First-principles data

[r2SCAN with HSE06 band edges] orthorhombic La3BO3N2 (space group Pnma), Va_O defect, site 4c at 0.4 0.25 0.42 (remark: further charges may be stable): unpaired electrons (charge +2) = 0.00, unpaired electrons (charge +1) = 1, unpaired electrons (charge 0) = 0.00
[r2SCAN with HSE06 band edges] monoclinic Sn2Be2As3P (space group C2), O_P defect (remark: further charges may be stable): unpaired electrons (charge +1) = 0.00, unpaired electrons (charge -1) = 0.00, unpaired electrons (charge -2) = 1
[r2SCAN+rVV10 with HSE06 band edges] triclinic SrSb2F12 (space group P-1), Va_F defect, site 2i at 0.44 0.79 0.09 (remark: further charges may be stable): unpaired electrons (charge +1) = 0.00, unpaired electrons (charge 0) = 1, unpaired electrons (charge -1) = 0.00
[r2SCAN+rVV10 with HSE06 band edges] cubic ordered In0.875Al0.125As (space group F-43m), Ce_In defect, site 4a at 0 0 0: unpaired electrons (charge +1) = 0.00, unpaired electrons (charge 0) = 1
[r2SCAN with HSE06 band edges] rhombohedral TmNa2RbF6 (space group R3), Ba_Rb defect (remark: further charges may be stable): unpaired electrons (charge +1) = 0.00, unpaired electrons (charge 0) = 1
[r2SCAN with HSE06 band edges] orthorhombic Sn7Ti3O20 (space group Cmmm), Al_Ti defect, site 2a at 0 0 0 (remark: further charges may be stable): unpaired electrons (charge 0) = 1, unpaired electrons (charge -1) = 0.00
[r2SCAN+rVV10 with HSE06 band edges] tetragonal BeZn3Te4 (space group I-42m), Zn_i defect (remark: further charges may be stable): unpaired electrons (charge +2) = 0.00, unpaired electrons (charge +1) = 1, unpaired electrons (charge 0) = 0.00, unpaired electrons (charge -2) = 0.00
[r2SCAN with HSE06 band edges] Mg2GeS4 (space group Pnma), Ge on Mg's site, site 4a at 0 0 0 (remark: further charges may be stable): unpaired electrons (charge +2) = 0.00, unpaired electrons (charge +1) = 1, unpaired electrons (charge 0) = 0.00